SiH2Cl on Si-terminated tetragonal MoSi2(112) with 14.5 preadsorbed F atoms per nm² (1.24 nm² cell) was studied in rev-vdW-DF2 (remark: the surface itself rearranges; the layer rearranges into a higher form than its reference, and a lower one may exist; the layer has a lower arrangement that the search missed; may include a further rebuilding of the surface), where its shortest Si(adsorbate)–Si(surface) bond length equals 2.40 Å, its Si–H bond distance in the adsorbate equals 1.48 Å and its Si–Cl bond distance in the adsorbate equals 2.08 Å.
Within rev-vdW-DF2, SiHN(CH3)2 adsorbed on Si-terminated TiSi2(111) (Strukturbericht C54) is found to have a shortest Si(adsorbate)–Si(surface) bond length of 2.53 Å, a d(Si_ads–Ti_surf), shortest of 2.54 Å, a C–N bond distance in the adsorbate of 1.46 Å, a N–Si bond distance in the adsorbate of 1.72 Å and a Si–H bond distance in the adsorbate of 1.50 Å.
Within rev-vdW-DF2, SiHBr on Si-terminated TaSi2(10-12) (remark: the surface itself rearranges) is found to have a shortest Si(adsorbate)–Si(surface) bond length of 2.42 Å, a d(Si_ads–Ta_surf), shortest of 2.58 Å, a d(H_ads–Ta_surf), shortest of 1.97 Å, a Si–H bond distance in the adsorbate of 1.62 Å and a Si–Br bond distance in the adsorbate of 2.24 Å.
a SiH3 surface species on NiSi(010) with Ni and Si in the outermost layer (axis lengths b < a < c) was studied in rev-vdW-DF2 (remark: a pose with a barely broken bond is lower; some starts fell apart, so it may be short-lived), where its shortest Si(adsorbate)–Si(surface) bond length equals 2.38 Å, its d(Si_ads–Ni_surf), shortest equals 2.56 Å, its d(H_ads–Ni_surf), shortest equals 1.63 Å and its maximum Si-H bond length within the adsorbate equals 1.62 Å.
Within rev-vdW-DF2, SiH2SiH2 adsorbed on Si-terminated tetragonal WSi2(112) (remark: some starts fell apart, so it may be short-lived) is found to have a shortest Si(adsorbate)–Si(surface) bond length of 2.38 Å, a Si–H bond distance in the adsorbate of 1.50 Å and a length of the Si–Si bond in the adsorbed state of 2.41 Å.
SiF2 adsorbed on Si-terminated NiSi2(111) was studied in rev-vdW-DF2, where its shortest Si(adsorbate)–Si(surface) bond length equals 2.43 Å and its F–Si bond distance in the adsorbate equals 1.61 Å.